- La2Cr2O3Te2 in No. 139: DFT-PBEsol (remark: not the ground state) lowest optical-branch frequency at the BZ center (negative for an imaginary mode) 66.52 cm-1